Computed values

1. scission of chemisorbed SiF into F and Si adatoms on Si-terminated NiSi2(111): harmonic transition-state theory on r2SCAN+rVV10//rev-vdW-DF2 (remark: the same calculation in rev-vdW-DF2 missed its lab check on barriers) log10(kf/s⁻¹) at 200 °C 6.8, log10(kf/s⁻¹) at 300 °C 7.8, log10(kf/s⁻¹) at 400 °C 8.5, log10 of the reverse rate coefficient in s⁻¹ per surface site at 300 °C, for unit coverages of the reacting species 2.4
2. scission of surface-bound MoO(C2H4)Cl2 into surface-bound MoOCl2 and C2H4 on Mo(110): harmonic transition-state theory on r2SCAN+rVV10//rev-vdW-DF2 (remark: the same calculation in rev-vdW-DF2 missed its lab check on barriers; further bonds break past the saddle) log10(kf/s⁻¹) at 200 °C 5.6, log10(kf/s⁻¹) at 300 °C 7.0, log10(kf/s⁻¹) at 400 °C 7.9, log10 of the reverse rate coefficient in s⁻¹ per surface site at 300 °C, for unit coverages of the reacting species 5.6
3. N(CH3)3 transfer from adsorbed AlH(N(CH3)3) to the Al-terminated Al3Ti(110) surface (leaving adsorbed AlH): harmonic transition-state theory on RPBE//rev-vdW-DF2 log10(kf/s⁻¹) at 200 °C 9.8, log10(kf/s⁻¹) at 300 °C 10.4, log10(kf/s⁻¹) at 400 °C 10.9, log10 of the reverse rate coefficient in s⁻¹ per surface site at 300 °C, for unit coverages of the reacting species 9.7
4. scission of surface-bound CH3C(O)CC(CH3)O into surface-bound CH3C(C)O and CH3CO on Ir(111): harmonic transition-state theory on optB88-vdW//rev-vdW-DF2 (remark: the same calculation in rev-vdW-DF2 missed its lab check on barriers) log10(kf/s⁻¹) at 200 °C 4.0, log10(kf/s⁻¹) at 300 °C 5.4, log10(kf/s⁻¹) at 400 °C 6.4, log10 of the reverse rate coefficient in s⁻¹ per surface site at 300 °C, for unit coverages of the reacting species 1.7
5. Langmuir–Hinshelwood step HI* + O* → OH* + I* on Si-terminated tetragonal MoSi2(112): harmonic transition-state theory on optB88-vdW//rev-vdW-DF2 (remark: the same calculation in rev-vdW-DF2 missed its lab check on barriers; the surface itself rearranges) log10 k_fwd (s⁻¹ per site, unit coverages) at 200 °C 11.9, log10 k_fwd (s⁻¹ per site, unit coverages) at 300 °C 11.8, log10 k_fwd (s⁻¹ per site, unit coverages) at 400 °C 11.8, log10 of the reverse rate coefficient in s⁻¹ per surface site at 300 °C, for unit coverages of the reacting species -1.6
6. reaction Rh(acac)(CO)2* + O* → Rh(acac)(CO)* + CO2* on Rh(111), acac: acetylacetonate: harmonic transition-state theory on optB88-vdW//rev-vdW-DF2 (remark: the same calculation in rev-vdW-DF2 missed its lab check on barriers; the saddle is only one stage's, and another may be higher; DFT didn't follow the whole path) log10 k_fwd (s⁻¹ per site, unit coverages) at 200 °C 0.0, log10 k_fwd (s⁻¹ per site, unit coverages) at 300 °C 2.2, log10 k_fwd (s⁻¹ per site, unit coverages) at 400 °C 3.9, log10 of the reverse rate coefficient in s⁻¹ per surface site at 300 °C, for unit coverages of the reacting species 6.9
7. Langmuir–Hinshelwood step cyclo[C(C(C)(CH3))CHCC(CH2)CHCH](a) + O(a) → cyclo[C(C(C)(CH3))CCC(CH2)CHCH](a) + OH(a) over Ru(0001): harmonic transition-state theory on RPBE//rev-vdW-DF2 (remark: the barrier may be too low, as DFT didn't follow the whole path) log10 k_fwd (s⁻¹ per site, unit coverages) at 200 °C -5.4, log10 k_fwd (s⁻¹ per site, unit coverages) at 300 °C -2.1, log10 k_fwd (s⁻¹ per site, unit coverages) at 400 °C 0.3, log10 of the reverse rate coefficient in s⁻¹ per surface site at 300 °C, for unit coverages of the reacting species 2.4
8. the reaction CH3C(CH)NC(CH3)(O)O* → CH3C(CH)N* + CH3C(O)O* on Cu(111): harmonic transition-state theory on optB88-vdW//rev-vdW-DF2 (remark: the same calculation in rev-vdW-DF2 missed its lab check on barriers) log10(kf/s⁻¹) at 200 °C 9.9, log10(kf/s⁻¹) at 300 °C 10.5, log10(kf/s⁻¹) at 400 °C 10.9, log10 of the reverse rate coefficient in s⁻¹ per surface site at 300 °C, for unit coverages of the reacting species 1.8
9. C2H6* → C2H5* + H* on Si-terminated TiSi(210) (b < c < a): harmonic transition-state theory on optB88-vdW//rev-vdW-DF2 (remark: the same calculation in rev-vdW-DF2 missed its lab check on barriers) log10(kf/s⁻¹) at 200 °C 1.6, log10(kf/s⁻¹) at 300 °C 3.4, log10(kf/s⁻¹) at 400 °C 4.7, log10 of the reverse rate coefficient in s⁻¹ per surface site at 300 °C, for unit coverages of the reacting species 8.0, log10 of the reactive uptake coefficient per gas-surface collision at T = 300 °C -8.3
10. AlI2* + CoCl2* → AlClI2* + CoCl* on CoAl(110) (Al/Co termination): harmonic transition-state theory on rev-vdW-DF2 (remark: this method missed its lab check on barriers; a bond is so stretched that an adsorbate may be little more than its pieces; close to its periodic image, so may depend on the cell's size; only an estimate, as no saddle converged; further bonds break past the saddle) log10 k_fwd (s⁻¹ per site, unit coverages) at 200 °C 13.0, log10 k_fwd (s⁻¹ per site, unit coverages) at 300 °C 13.1, log10 k_fwd (s⁻¹ per site, unit coverages) at 400 °C 13.1
11. reaction Al(C2H5)2(EtCp)* → Al(C2H5)2* + (EtCp)* on Al/Ir-terminated IrAl(110): harmonic transition-state theory on optB88-vdW//rev-vdW-DF2 (remark: the same calculation in rev-vdW-DF2 missed its lab check on barriers) log10(kf/s⁻¹) at 200 °C 6.5, log10(kf/s⁻¹) at 300 °C 7.8, log10(kf/s⁻¹) at 400 °C 8.6, log10 of the reverse rate coefficient in s⁻¹ per surface site at 300 °C, for unit coverages of the reacting species 6.8, log10 of the reactive uptake coefficient per gas-surface collision at T = 300 °C 0.0
12. *MoO2NCl + *H → *MoO2N + *HCl over Mo/N-terminated β-phase Mo2N(001): harmonic transition-state theory on rev-vdW-DF2 (remark: this method missed its lab check on barriers; the program warned about an electronic state; only an estimate, as no saddle converged) log10 k_fwd (s⁻¹ per site, unit coverages) at 200 °C -4.9, log10 k_fwd (s⁻¹ per site, unit coverages) at 300 °C -1.3, log10 k_fwd (s⁻¹ per site, unit coverages) at 400 °C 1.2, log10 of the reverse rate coefficient in s⁻¹ per surface site at 300 °C, for unit coverages of the reacting species 13.1
13. reaction Ni(tmeda)Cl2* → NiCl2* + tmeda* on Ni/Si-terminated NiSi(111), tmeda: tetramethylethylenediamine: harmonic transition-state theory on r2SCAN+rVV10//rev-vdW-DF2 (remark: the same calculation in rev-vdW-DF2 missed its lab check on barriers; may be bound too weakly, as this method favours another spin; the path may rise further; it probably has a faster way to split; only an estimate, as no saddle converged) log10(kf/s⁻¹) at 200 °C 7.9, log10(kf/s⁻¹) at 300 °C 8.7, log10(kf/s⁻¹) at 400 °C 9.2, log10 of the reverse rate coefficient in s⁻¹ per surface site at 300 °C, for unit coverages of the reacting species -2.7, log10 of the reactive uptake coefficient per gas-surface collision at T = 300 °C 0.0
14. reaction Pt(acac)2* → Pt(CH3C(O)CHC(CH2)O)(acac)* + H* on Si-terminated PtSi(011) (axes b < a < c), acac: acetylacetonate: harmonic transition-state theory on rev-vdW-DF2 (remark: this method missed its lab check on barriers) log10(kf/s⁻¹) at 200 °C 2.6, log10(kf/s⁻¹) at 300 °C 4.0, log10(kf/s⁻¹) at 400 °C 5.0, log10 of the reverse rate coefficient in s⁻¹ per surface site at 300 °C, for unit coverages of the reacting species -18.2, log10 of the reactive uptake coefficient per gas-surface collision at T = 300 °C 0.0
15. CH3I(a) → CH3(a) + I(a) on the Si-terminated (111) face of CoSi2: harmonic transition-state theory on r2SCAN+rVV10//rev-vdW-DF2 (remark: the same calculation in rev-vdW-DF2 missed its lab check on barriers) log10(kf/s⁻¹) at 200 °C 5.1, log10(kf/s⁻¹) at 300 °C 6.5, log10(kf/s⁻¹) at 400 °C 7.4, log10 of the reverse rate coefficient in s⁻¹ per surface site at 300 °C, for unit coverages of the reacting species -7.1, log10 of the reactive uptake coefficient per gas-surface collision at T = 300 °C -3.3
16. CH3NH(ads) → CH3N(ads) + H(ads) on C54-TiSi2(131) (Si/Ti termination, a < b < c): harmonic transition-state theory on optB88-vdW//rev-vdW-DF2 (remark: the same calculation in rev-vdW-DF2 missed its lab check on barriers) log10(kf/s⁻¹) at 200 °C 3.4, log10(kf/s⁻¹) at 300 °C 5.1, log10(kf/s⁻¹) at 400 °C 6.3, log10 of the reverse rate coefficient in s⁻¹ per surface site at 300 °C, for unit coverages of the reacting species -0.1